Computed values

According to r2SCAN, CrV2Ti in Immm, No. 71 has a dNN(V–Cr) of 2.49 Å and a dNN(Ti–Cr) of 2.65 Å. At the r2SCAN+rVV10 level, CeK2CsBr8 in P2/m, No. 10 shows a dNN(Ce–Br) of 2.78 Å, a shortest Br–Br distance of 2.92 Å, a dNN(K–Br) of 3.25 Å and a dNN(Cs–Br) of 3.68 Å. According to r2SCAN+rVV10, In2NaCsI8 in P-3, No. 147 has a dNN(In–I) of 2.73 Å, a dNN(Na–I) of 3.14 Å and a dNN(Cs–I) of 4.29 Å. According to r2SCAN, GaIrTi6 in Pm-3, No. 200 has a shortest Ti–Ti distance of 2.51 Å, a dNN(Ti–Ir) of 2.81 Å and a dNN(Ti–Ga) of 2.82 Å. According to r2SCAN, Ga3Ag6Ca2 in P-62m, No. 189 has a dNN(Ag–Ga) of 2.56 Å and a dNN(Ca–Ag) of 3.11 Å. At the r2SCAN level, CuBa2Si3 in Fddd, No. 70 shows a dNN(Cu–Si) of 2.40 Å, a shortest Si–Si distance of 2.41 Å and a dNN(Ba–Si) of 3.43 Å. According to r2SCAN, Al2Fe4Mn2C in P4/mmm, No. 123 has a dNN(Fe–C) of 1.91 Å, a dNN(Mn–C) of 2.00 Å, a shortest Fe–Fe distance of 2.47 Å and a dNN(Fe–Al) of 2.54 Å. At the r2SCAN level, CuAgAl in P21/m shows a shortest Cu–Cu distance of 2.62 Å, a dNN(Cu–Al) of 2.63 Å and a dNN(Ag–Al) of 2.65 Å. At the r2SCAN level, LiCePu2S4 in P2/m shows a dNN(Li–S) of 2.79 Å, a dNN(Pu–S) of 2.81 Å and a dNN(Ce–S) of 2.84 Å. At the r2SCAN level, aktashite (Hg3Cu6As4S12) shows a dNN(Cu–S) of 2.26 Å, a dNN(As–S) of 2.28 Å and a dNN(Hg–S) of 2.54 Å. According to r2SCAN, PtIr4La8 in C2/m, No. 12 has a dNN(La–Ir) of 2.82 Å and a dNN(La–Pt) of 2.94 Å. According to r2SCAN, SnMnSb in Fddd, No. 70 has a shortest Mn–Mn distance of 2.77 Å, a dNN(Mn–Sb) of 2.86 Å and a dNN(Mn–Sn) of 2.90 Å. At the r2SCAN level, Ga4Au3PdY2 in P-4m2, No. 115 shows a dNN(Au–Ga) of 2.48 Å, a dNN(Pd–Ga) of 2.53 Å and a dNN(Y–Au) of 3.23 Å. According to r2SCAN, PdRb2CsF5 in P4/mbm, No. 127 has a dNN(Pd–F) of 1.96 Å, a dNN(Rb–F) of 2.76 Å and a dNN(Cs–F) of 3.20 Å. According to r2SCAN+rVV10, HfLa3K3Se8 in R-3m, No. 166 has a dNN(Hf–Se) of 2.72 Å, a dNN(La–Se) of 2.98 Å and a dNN(K–Se) of 3.28 Å. According to r2SCAN, Al3MnZr3Si2 in P-62m, No. 189 has a dNN(Mn–Al) of 2.54 Å, a dNN(Al–Si) of 2.58 Å and a dNN(Zr–Mn) of 2.78 Å.